Calculated properties

GGA-PBEsol gives Co2Ni3 (space group No. 12) a calculated band gap of 0.00 eV. rev-vdW-DF2 gives Ti4S3SeTe4 (space group No. 156) a calculated band gap of 0.00 eV. PBEsol+DMFT gives 3R-niobium disulfide (+1% axial strain in the [11-20] direction) a calculated band gap of 0.00 eV. Experiment gives unstrained NbS2 (2H, P63/mmc) a band gap of 0 eV (a metal, no gap). MS-B86bl gives Pt5Ni3 (space group No. 65) (FM ordering) a calculated band gap of 0.00 eV. HSE06 hybrid DFT gives C4H12Cl2CoN20 (space group No. 104) a calculated band gap of 4.67 eV. HSEsol predicts that Gd2B3C2 (space group Cmmm) (+1.5% uniaxial strain along [001], other dimensions held) has a calculated band gap of 0.00 eV. MN12-SX predicts that KNa2YCl6 (space group No. 146) (under biaxial strain of +3% in the (0001) plane, other dimensions fixed) has a calculated band gap of 5.94 eV. HSE06+D3 predicts that C7H8N4S (space group No. 4) (at p = 2 GPa) has a calculated band gap of 3.35 eV. DFT-LDA gives zinc-blende gallium nitride (-2.4% axial strain in the [110] direction) a calculated band gap of 1.75 eV. Experiment gives unstrained GaN (sphalerite, F-43m) a band gap of 3.27 eV. GGA-PBEsol predicts that Pt2Pd3Cu (space group No. 123) (+0.8% axial strain in the [100] direction) has a calculated band gap of 0.00 eV. HSE06 hybrid DFT predicts that BaLuTe2Br (space group No. 123) has a calculated band gap of 1.39 eV. TM gives Ag3NbSe2Te2 (space group No. 42) (at the lattice parameters of K3NbSe2Te2) a calculated band gap of 1.27 eV.